First-principles data

Q: What does r²SCAN give for the Y3Ag2Al(10-10) surface (P-3m1) (8.7 Å thick)?
A: The DOS within ~0.2 eV of EF is 0.739 states/eV per atom.

Task: estimate the r²SCAN result for the RuPt2(001) surface (I4/mmm) (17.5 Å thick).
Answer: DOS within ~0.2 eV of EF 1.262 states/eV per atom

Q: What does r²SCAN give for Ag4Cu (Cmcm)?
A: The DOS within ~0.2 eV of EF is 0.251 states/eV per atom.

Task: estimate the mBEEF result for MoCoNi2 (I4/mmm).
Answer: DOS within ~0.2 eV of EF 1.014 states/eV per atom and mean magnitude of the group velocity on the Fermi surface 2.449 10⁵ m/s

Task: estimate the LDA result for the (110) surface of V2MoFe (Fm-3m) (8.3 Å film).
Answer: DOS within ~0.2 eV of EF 0.992 states/eV per atom

Task: estimate the PBEsol result for AgCu (R-3m).
Answer: DOS within ~0.2 eV of EF 0.284 states/eV per atom and mean magnitude of the group velocity on the Fermi surface 12.21 10⁵ m/s

Q: What does r2SCAN+SOC give for the (100) surface of Mg3Rh2Zn4 (C2/m) (8.3 Å film)?
A: The DOS within ~0.2 eV of EF is 0.319 states/eV per atom.

Task: estimate the HSE06 result for the Ag5Cu4(010) surface (Fmmm) (4.0 Å thick).
Answer: DOS within ~0.2 eV of EF 0.276 states/eV per atom

Task: estimate the r²SCAN result for the (100) surface of BaMg2Ge2 (I4/mmm) (4.6 Å film).
Answer: DOS within ~0.2 eV of EF 0.299 states/eV per atom

Task: estimate the LDA result for the (100) surface of Cu8As (I4/mmm) (7.7 Å film).
Answer: DOS within ~0.2 eV of EF 0.235 states/eV per atom

Task: estimate the r²SCAN result for the ZrTaIr2(110) surface (P4/mmm) (8.4 Å thick).
Answer: DOS within ~0.2 eV of EF 0.828 states/eV per atom

Q: What does PBEsol give for the Ni3AgAl4(110) surface (P4/mmm) (6.1 Å thick) (remark: doubtful)?
A: The DOS within ~0.2 eV of EF is 0.440 states/eV per atom.

Task: estimate the LDA result for the CrB-type VB(100) surface (Cmcm) (7.5 Å thick).
Answer: DOS within ~0.2 eV of EF 0.779 states/eV per atom

Q: What does SOGGA give for AgCu2Sn4 (R-3m) (remark: doubtful)?
A: The DOS within ~0.2 eV of EF is 0.427 states/eV per atom.

Task: estimate the optB88-vdW result for a (110) film of BaGa2Al4 (slab thickness of about 9 Å, surface indexed in the ordered cell) (remark: doubtful).
Answer: DOS within ~0.2 eV of EF 0.367 states/eV per atom

Task: estimate the HSE06 result for the (001) surface of CoNi2Se4 (C2/m) (15.9 Å film).
Answer: DOS within ~0.2 eV of EF 0.477 states/eV per atom